First-principles data

orthorhombic K3WS4 in Pnma, No. 62
functional: r2SCAN
shear modulus G: 9 GPa
Young's modulus of elasticity: 24 GPa